Q: What does MACE-MPA-0 (machine-learned potential) give for CrN2Nb2Ru (space group P4mm)?
A: The modulus of rigidity (Hill average) is 86.00 GPa, the Young's modulus (Voigt–Reuss–Hill average) is 230.4 GPa, the C11 is 351.0 GPa, the C12 is 237.7 GPa, the C13 is 152.8 GPa and the C33 is 371.1 GPa.